Simulation summary

When the (10-10) surface of Zn2InGaO5 [P63/mmc] (ending in Zn2O3 over In2Ga2O4) is calculated with r²SCAN, the surface relaxation Δz of the outer Zn atoms (relative to the slab center, outward positive) is -0.33 Å and the surface relaxation Δz of the outer O atoms (relative to the slab center, outward positive) is -0.05 Å. We ran r²SCAN on the (311) surface of Ba2BiScO6 [Fm-3m] (ending in half a plane of Bi over BaO3) and found that its surface relaxation Δz of the outer Bi atoms (relative to the slab center, outward positive) is 0.02 Å. When the (001) facet of strontium tungsten oxide (Sr3W2O9) [C2/c] (Sr termination above 3 O) is calculated with r²SCAN, the surface relaxation Δz of the outer Sr atoms (relative to the slab center, outward positive) is -0.34 Å. When the (001) facet of zinc gold fluoride (ZnAu2F8) [P2_1/c] (F termination above F and Au) is calculated with r²SCAN, the surface relaxation Δz of the outer F atoms (relative to the slab center, outward positive) is 0.20 Å. When the (001) facet of niobium platinum silicide (NbPtSi) [Pnma] (Nb termination above Si) is calculated with r²SCAN, the surface relaxation Δz of the outer Nb atoms (relative to the slab center, outward positive) is -0.18 Å. We ran r²SCAN on the (001) surface of Ho2Al3Si2 [C2/m] (ending in half a plane of Al over Al and Ho) and found that its surface relaxation Δz of the outer Al atoms (relative to the slab center, outward positive) is -0.06 Å. We ran r2SCAN+rVV10 on the (010) facet of SrTeO3·H2O [P2_1/c] (O termination above Te) and found that its surface relaxation Δz of the outer O atoms (relative to the slab center, outward positive) is 0.05 Å. When the (11-20) facet of hexagonal Ni2In [P6_3/mmc] (Ni2In termination above Ni2In) is calculated with r²SCAN, the surface relaxation Δz of the outer Ni atoms (relative to the slab center, outward positive) is -0.16 Å and the surface relaxation Δz of the outer In atoms (relative to the slab center, outward positive) is 0.37 Å. When the (100) facet of defect chalcopyrite ZnAl2Se4 (half a layer of Se termination above ZnAl2) is calculated with r²SCAN, the surface relaxation Δz of the outer Se atoms (relative to the slab center, outward positive) is 0.11 Å. When the (100) surface of Mg4CuGa [I422] (ending in 2 Mg over CuGa) is calculated with r²SCAN, the surface relaxation Δz of the outer Mg atoms (relative to the slab center, outward positive) is -0.17 Å. We ran r²SCAN on the (110) facet of Co5Sn7 intermetallic [I4mm] (half a layer of Sn termination above Sn) and found that its surface relaxation Δz of the outer Sn atoms (relative to the slab center, outward positive) is -0.31 Å. We ran r²SCAN on the (100) facet of lanthanum boride (LaB6) [Pm-3m] (half a layer of La termination above B) and found that its surface relaxation Δz of the outer La atoms (relative to the slab center, outward positive) is -0.23 Å. When the (010) facet of Sr2BiGeS5 [Cmc2_1] (S termination above S) is calculated with r2SCAN+rVV10, the surface relaxation Δz of the outer S atoms (relative to the slab center, outward positive) is -0.13 Å. We ran r²SCAN on the (001) facet of tantalum molybdenum carbide (Ta2Mo2C3) [C2/m] (Mo termination above C) and found that its surface relaxation Δz of the outer Mo atoms (relative to the slab center, outward positive) is -0.27 Å. We ran r2SCAN+rVV10 on the (100) facet of CsSbSe2 [P2_1/c] (Sb termination above Se) and found that its surface relaxation Δz of the outer Sb atoms (relative to the slab center, outward positive) is 0.00 Å. We ran r²SCAN on the (001) surface of RuSi [Immm] (ending in Ru over 2 Si) and found that its surface relaxation Δz of the outer Ru atoms (relative to the slab center, outward positive) is -0.22 Å. We ran r2SCAN+rVV10 on the (001) surface of BaAu2SiSe4 [I222] (ending in Au over 2 Se) and found that its surface relaxation Δz of the outer Au atoms (relative to the slab center, outward positive) is 0.02 Å. When the (111) facet of titanium gallium oxide (Ti6Ga2O) [Fm-3m] (half a layer of O termination above Ti3Ga) is calculated with r²SCAN, the surface relaxation Δz of the outer O atoms (relative to the slab center, outward positive) is -0.24 Å. We ran r²SCAN on the (001) facet of terbium molybdenum silicide (Tb2Mo3Si4) [P2_1/c] (half a layer of Mo termination above Tb) and found that its surface relaxation Δz of the outer Mo atoms (relative to the slab center, outward positive) is -0.32 Å. When the (201) facet of strontium calcium telluride (SrCa3Te4) [Cmmm] (SrCa3Te4 termination above SrCa3Te4) is calculated with r2SCAN+rVV10, the surface relaxation Δz of the outer Sr atoms (relative to the slab center, outward positive) is 0.01 Å and the surface relaxation Δz of the outer Ca atoms (relative to the slab center, outward positive) is -0.14 Å. We ran r²SCAN on the (10-1) facet of tantalum arsenide (TaAs2) [C2/m] (As termination above As and Ta) and found that its surface relaxation Δz of the outer As atoms (relative to the slab center, outward positive) is -0.07 Å. We ran r2SCAN+rVV10 on the (31-2) facet of Sc4GeTe4 [C2/m] (Sc termination above Sc2GeTe4) and found that its surface relaxation Δz of the outer Sc atoms (relative to the slab center, outward positive) is -0.25 Å. When the (110) facet of rocksalt ScBi (half a layer of ScBi termination above ScBi) is calculated with r2SCAN+rVV10, the surface relaxation Δz of the outer Sc atoms (relative to the slab center, outward positive) is -0.35 Å and the surface relaxation Δz of the outer Bi atoms (relative to the slab center, outward positive) is 0.12 Å. We ran r2SCAN+rVV10 on the (001) facet of lanthanum tin nitride (La3SnN2) [Pmmn] (Sn termination above 2 La) and found that its surface relaxation Δz of the outer Sn atoms (relative to the slab center, outward positive) is -0.19 Å.